Simulation summary

With MS0, we obtain for tin germanide (SnGe) (#187) (+1.5% uniaxial strain along [0001]) a density of states within about 0.2 eV of the Fermi level of 0.032 states/eV per atom. Calculations on magnesium zinc cadmium oxide (Mg4ZnCdO6) (#12) with HSE06 (remark: doubtful: it includes the strain energy of another functional's geometry) yield an energy of mixing from Mg2CdO3 and Mg2ZnO3 in the P-3m1 structure of 18.52 meV/atom. With PBEsol, we obtain for intermetallic Cu5In (#189) a density of states within about 0.2 eV of the Fermi level of 0.296 states/eV per atom. With SCAN, we obtain for tantalum silicide (TaSi) (#109) a volume of 16.7 Å³ per atom. With HSE06, we obtain for intermetallic Mo3Cr (#223) (remark: doubtful: it includes the strain energy of another functional's geometry) an energy of formation of 0.42 eV per atom. With PBEsol, we obtain for barium chromium niobium oxide (Ba2CrNbO6) (#225) (remark: not the ground state) a mean electron mass of 0.56 electron masses. Calculations on Mo2Sn3Ge (Fmm2) with HSEsol yield a volume of 19.0 Å³ per atom. With LDA, we obtain for In3GaN2As2 (#8) a volume of 19.3 Å³ per atom. With PET-MAD-S 1.6 (machine-learned potential), we obtain for intermetallic BaSrAg (#107) (remark: without LO-TO splitting) a top optical phonon of 102 cm⁻¹. With DD-RSH-CAM, we obtain for BaYAgSe3 (Cmcm) a computed smallest direct gap of 2.836 eV. With r2SCAN, we obtain for intermetallic VMnAl2 (#216) (-1% uniaxial strain along [110]) a volume of 12.6 Å³ per atom. Calculations on BaVNiSb2 (I-4m2) with mBEEF yield a density of states within about 0.4 eV of the Fermi level of 0.558 states/eV per atom, a spin polarisation near the Fermi level of 13.90 % and a largest spin moment on one atom of 2.184 μB.